Simulation summary

At the PBEsol + dilute-defect thermodynamics level, an added La atom in cubic LaAl2 (Fd-3m) (in an Al site, the original Al pushed off it) (remark: not checked against measurements) shows an effective defect formation energy in the stoichiometric compound at low temperature of 4.55 eV.